DFT results

Compound; Symmetry; System; experiment; Theory; Remark; Result
(11-20) PtCoSi4 surface; R-3m; film 7.8 angstroms in thickness; -; PBEsol; -; theoretical E_gap 0.0 eV
3R-MoS2; R3m; two-dimensional (2D) nanosheet, 4 layers thick; -; HSE06@PBE; doubtful: the step to a band edge, which was taken from another method's bands, may not hold here; theoretical minimum direct band gap 2.193 eV
TiZr4HfN6; Cm; -; -; AM05; -; average DOS within approximately ±0.4 eV of the Fermi level 0.296 states/eV per atom
Al2In4B2Sb3As5; Amm2; -; -; r2SCAN; -; average As nearest-neighbor distance 2.207 Å
rutile IrO2; -; V(Ir)⁰ center, 24-site supercell; -; r2SCAN+rVV10; -; average DOS within approximately ±0.4 eV of the Fermi level 0.522 states/eV per atom
(11-20) Al2CaGe2 surface; P-3m1; film 4.2 angstroms in thickness; -; PBEsol+D3(BJ); doubtful: it includes the strain energy of another functional's geometry; surface formation energy 1.2 J m-2
(100) SnCdNa2Te4 surface; I-42m; film 12.3 angstroms in thickness; -; LDA; -; conduction band minimum below the vacuum level 4.9 eV
MoVN2; P-3m1; W(Mo) center (site 2 of 2), substituted fraction x = 1/8; -; PET-OMat-S (machine-learned potential); -; substitution energy 0.3 eV
(001) rock salt PbS surface; Fm-3m; film 8.8 angstroms in thickness; PbS (Fm-3m): electron affinity = 4.6 eV (300 K); LDA; -; conduction band minimum below the vacuum level 3.8 eV
(111) fluorite-type In2Au surface; -; film 7.5 angstroms in thickness; -; PBEsol; -; "average nearest-neighbor distance ⟨d_NN⟩ 2.827 Å; slab thickness d between the centres of the outermost atoms 5.654 Å; minimum atomic pair distance r_min 2.824 Å"
(010) GeSi4C surface; Cm; film 7.1 angstroms in thickness; -; LDA; doubtful: it includes the strain energy of another functional's geometry; surface formation energy 1.4 J m-2
WNbSe4; P-6m2; V(Nb)⁰ center, pure-element reservoirs, 54-atom supercell; -; optB88-vdW; doubtful: it includes the strain energy of another functional's geometry; defect formation energy 4.2 eV
In8PAs7; I-42m; -; -; PBEsol; -; "lattice constant a 6.068 Å; lattice parameter c 24.23 Å"
NbSeTe; Cm; Te(Nb)⁰ center (next to 2 Se and 4 Te), pure-element reservoirs, 27-atom supercell; -; PBE; doubtful: it includes the strain energy of another functional's geometry; defect formation energy 4.3 eV
Bi2TeSe2; C2/m; sheet, 1 layer; -; PBE+D3(BJ); -; electron effective mass 0.11 m0
ZrLaBr2; R3m; two-dimensional (2D) nanosheet, 1L nanosheet; -; MACE-MPA-0 (machine-learned potential); doubtful: it includes the strain energy of another functional's geometry; ΔH_f -1.1 eV/atom
(010) Al4GaAs5 surface; Imm2; film 10.1 angstroms in thickness; -; PBEsol; -; ionisation energy 5.2 eV
SnTiS3Se; P3m1; Sn(Ti)⁰ center, 24-site supercell; -; r2SCAN; -; theoretical HOMO-LUMO energy gap ΔE_HL 0.000 eV
(110) Sn4PbTe5 surface; I4/mmm; film 12.9 angstroms in thickness; -; RPBE; -; theoretical minimum direct band gap 0.757 eV
(100) Al2CuAu surface; P2_1/m; film 18.6 angstroms in thickness; -; PET-MAD-S 1.6 (machine-learned potential); -; surface formation energy 1.2 J m-2
Zn5Ta4; I4/mmm; V(Zn)⁰ center (14-fold site), 27-atom cell, Ta-rich growth conditions; -; PET-OMat-S (machine-learned potential); -; defect formation energy 1.5 eV
Sr2N; R-3m; (11-20) surface, 3.8 Å film; -; r2SCAN; doubtful; average DOS within approximately ±0.2 eV of the Fermi level 0.339 states/eV per atom
(010) Al3GaAs3Sb surface; Cm; film 8.1 angstroms in thickness; -; PBE0@PBE; -; theoretical E_gap 2.2 eV
(11-20) GaInAs2 surface; P3m1; film 8.4 angstroms in thickness; Ga0.5In0.5As (alloy, F-43m): band gap = 0.72 eV (polycrystal, 300 K, direct, n = 5e16 to 2.5e18 cm-3, photoconductivity); HSE06; -; theoretical minimum direct band gap 1.749 eV